Computed values

According to optB88-vdW//rev-vdW-DF2, the reaction Ni(tmeda)(C2H5)Cl* + H* → Ni(tmeda)Cl* + C2H6* on Al/Ni-terminated NiAl(110) (tmeda: tetramethylethylenediamine) (remark: the same calculation in rev-vdW-DF2 missed its lab check; further bonds break past the saddle) has an activation barrier from the separately adsorbed reactants of 0.80 eV.
According to RPBE//rev-vdW-DF2, the reaction HI* + O* → OH* + I* on Si-terminated hexagonal MoSi2(10-11) has an activation barrier from the separately adsorbed reactants of 0.16 eV.
At the r2SCAN+rVV10//rev-vdW-DF2 level, the reaction CHC(O)CHC(C)O* + O* → CC(O)CHC(C)O* + OH* on Mo(111) (remark: the same calculation in rev-vdW-DF2 missed its lab check) shows an activation barrier from the separately adsorbed reactants of 1.23 eV.
At the RPBE//rev-vdW-DF2 level, the reaction CH3NCH2* + O* → CH3NCH* + OH* on Ru(0001) shows an activation barrier from the separately adsorbed reactants of 1.32 eV.